Computed values

Crystal, Case, Theory, Force pulling the N back (at 6.47 fs) [eV/Å], Force pulling the N back (at 13.75 fs) [eV/Å], Force pulling the N back (at 21.32 fs) [eV/Å], Force pulling the N back (at 34.54 fs) [eV/Å], Force pulling the N back (at 51.32 fs) [eV/Å], Force pulling the N back (at 76.58 fs) [eV/Å]
surface obtained by adding 2.8 N atoms per nm² to bare Cu(110), "recoil ejection of N from the surface, N sitting 0.02 Å below the top atom, 4-fold coordinated to substrate Cu, one run after a 5.247 eV kick straight out along the normal, lateral cell area 0.72 nm², 0 K", r2SCAN molecular dynamics, 2.17, 3.08, 3.10, 0.97, 0.56, 0.28